Calculated properties

indium orthotantalate in Pnc2, point defect Ga(In), on 1 of 4 sublattice sites
functional: HSE06
lattice constant a: 5.165 Å
lattice constant b: 4.748 Å
lattice constant c: 5.721 Å
mean distance from the doped site to its 6 nearest neighbours: 2.025 Å
change in volume per atom: -3.142 %

TiTaGe in P31m, Zr substituting for Ti, 1 in 9
functional: HSE06
substitution energy: 0.66 eV

Pd2NiAu(11-20) surface in R-3m, 8.3 Å thick film
functional: PBEsol
surface energy: 1.77 J/m²

Hf2Zr2VS10 in C2/m
functional: r2SCAN+D3(BJ)
lattice constant a: 21.91 Å
lattice constant b: 3.616 Å
lattice constant c: 8.485 Å

HfZr4BN4 in Cm
functional: r2SCAN
volume: 12.4 Å³ per atom

In2Ga2N3As(11-20) surface in R3m, 7.1 Å thick film
functional: r2SCAN
surface energy: 0.83 J/m²

NiRhAl4 in P4/mmm
functional: rSCAN
density of states within about 0.4 eV of the Fermi level: 0.439 states/eV per atom
energy of mixing from RhAl2 and NiAl2 in the Fm-3m structure: 6.605 meV/atom

Ba2MgAu4Ge3 in P-4m2, point defect Mg(i)^0, 30-atom supercell
functional: PBEsol
density of states within about 0.4 eV of the Fermi level: 0.393 states/eV per atom

Rh2Co(10-10) surface in P-3m1, 9.1 Å thick film
functional: HSE06
net magnetic moment: 1.02 μB per atom

Zr2VN3 in Immm
functional: LDA
net magnetic moment: 0.14 μB per atom

Sc4ZnPt7 in P1, dopants on nearby sites
functional: r2SCAN
shortest distance between the two Zn atoms: 2.821 Å

PdAgF4(001) surface in P21/c, 5.6 Å thick film
functional: HSE06
remark: doubtful: a missing or small moment may come from starting with too little spin, or none
density of states within about 0.2 eV of the Fermi level: 0.492 states/eV per atom